First-principles data

tetragonal Ni2PdCo3Fe6 (P4/mmm) | SevenNet-0 (machine-learned potential) | Voigt–Reuss–Hill shear modulus: 44.39 GPa | Hill-averaged Young's modulus: 118.6 GPa | C11: 185.6 GPa | C12: 43.38 GPa | C13: 125.3 GPa | C33: 193.1 GPa
MgPd6In (P4/mmm) | r2SCAN+D3(BJ)-ATM | volume per atom: 15.4 A^3/atom
monoclinic C2H6Te6 (P2_1/c) | SevenNet-0 (machine-learned potential) (remark: doubtful: it includes the strain energy of another functional's geometry) | E_f: 0.42 eV/atom
tetragonal RuNb5 (P4/mmm) | GGA-PBEsol | volume per atom: 16.7 A^3/atom
Hg3ZnTe4 (Pc) | GGA-PBEsol | volume per atom: 32.7 A^3/atom
rhombohedral Ni2AgIO6 (R3) | PBE0 (remark: not the ground state) | total magnetic moment per atom: 0.40 Bohr magnetons per atom
trigonal AlGaP2 (P3m1), +2% biaxial strain in the (0001) plane, other dimensions held | GGA-PBEsol | directionally averaged hole effective mass (harmonic mean): 0.386 mₑ | strain energy: 9.912 meV atom⁻¹ | average in-plane normal stress (+ tensile, − compressive): 3.883 GPa
triclinic NaSeO4 (P-1) | GGA-PBEsol | unit cell dimension a: 5.050 Å | unit-cell parameter b: 5.815 Å | unit-cell parameter c: 6.300 Å | ρ_calc: 3.190 g/cm3 | mean nearest-neighbour distance: 1.732 Å
rhombohedral HgRb2Cs2Sb2 (R-3m) | RS-DDH | computed direct band gap: 1.754 eV
trigonal Hf4S2Se5Te (P3m1) | rev-vdW-DF2 | E_f: -1.37 eV/atom
orthorhombic Ga2Sb2Se3Te3 (Imm2) | GGA-PBEsol | E_f: -0.12 eV/atom
tetragonal AlZr4 (I4/mmm) | PET-OMat-S (machine-learned potential) | E_f: -0.15 eV/atom
trigonal Sn2Sb2Te5 (P-3m1) | r2SCAN+rVV10 | E_f: -0.20 eV/atom
trigonal CoFe2 (P-3m1), +1.2% biaxial strain in the (0001) plane | WC | electronic density of states near the Fermi level (within about 0.2 eV): 0.694 states/eV per atom | Fermi-surface average of v_F: 3.977 10⁵ m/s | near-E_F spin polarization: -38.83 % | maximum spin magnetic moment on a single atom: 2.540 μ_B
tetragonal SnMnAg2S4 (I-4) | HSE | E_f: -0.57 eV/atom
trigonal TaMg2Se3 (P-3m1) | DFT-LDA (remark: without LO-TO splitting) | highest Γ-point phonon frequency: 327 1/cm
monoclinic Cu2Pd (C2/m), at 16 GPa | GGA-PBEsol | computed band gap: 0.00 eV
hexagonal VS (P6_3mc) | optPBE-vdW | computed band gap: 0.00 eV
AgCNTe (Pnnm) | GGA-PBEsol | conduction-band effective mass: 0.52 mₑ
rhombohedral Ca4As2HBr (R-3m) | PET-OMat-S+D3(BJ) (machine-learned potential) | Voigt–Reuss–Hill shear modulus: 18.51 GPa | Hill-averaged Young's modulus: 47.06 GPa | C11: 69.17 GPa | C12: 26.92 GPa | C13: 27.21 GPa | C33: 32.50 GPa
cubic BiAlCa2O6 (Fm-3m) | DFT-LDA | computed direct band gap: 0.773 eV
Sr2AuCuP2 (P-6m2) | HISS | Voigt–Reuss–Hill shear modulus: 47.56 GPa | Hill-averaged Young's modulus: 116.7 GPa | C11: 166.8 GPa | C12: 51.87 GPa | C13: 31.31 GPa | C33: 102.3 GPa
monoclinic Ni8PtCo2 (C2/m) | GGA-PBEsol | total magnetic moment per atom: 0.79 Bohr magnetons per atom
orthorhombic CuBa2O3 (Immm), +2.4% uniaxial strain along [010] | SCAN+rVV10 | electronic density of states near the Fermi level (within about 0.2 eV): 0.116 states/eV per atom
Co3CuNi4 (Cm), -1.5% biaxial strain in the (001) plane | MACE-MPA-0 (machine-learned potential) | volume per atom: 10.8 A^3/atom
trigonal Sn3Cl2Br4 (P-3m1) | r2SCAN+rVV10 | unit cell dimension a: 4.330 Å | unit-cell parameter c: 17.87 Å | ρ_calc: 4.273 g/cm3 | mean nearest-neighbour distance: 2.938 Å
cubic CdAuLaCa (F-43m), on the lattice of CaLaAuZn | GGA-PBEsol | C44: 31.74 GPa | Poisson's ratio (Voigt–Reuss–Hill average): 0.353 | longitudinal sound velocity v_l (polycrystalline): 3.580 km s⁻¹ | transverse sound velocity v_t of the polycrystalline aggregate: 1.706 km s⁻¹ | Debye temperature derived from elastic moduli: 197.1 K
ZnTi2N MAX phase, -1% biaxial strain in the (0001) plane | r²SCAN | volume per atom: 12.9 A^3/atom
hexagonal In2MgP2 (P6_3/mmc) | PET-OMAD-S (machine-learned potential) | lowest zone-centre optic mode frequency (negative when imaginary): 33.77 1/cm
tetragonal Al5PdTb (P4/mmm) | PBEsol+SOC | electronic density of states near the Fermi level (within about 0.2 eV): 1.129 states/eV per atom | maximum spin magnetic moment on a single atom: 5.694 μ_B | maximum absolute local orbital moment: 1.598 μ_B
Zr4FeN2 (Cmcm), spins alternating (001) planes | SOGGA (remark: doubtful: it includes the strain energy of another functional's geometry) | ΔE relative to the FM-initialized calculation: 0.57 meV per Fe atom
monoclinic UPb2P2O10 (C2/m) | HISS (remark: doubtful: it relaxed to a cell whose proportions differ from the given one's by over 8%) | conduction-band effective mass: 8.77 mₑ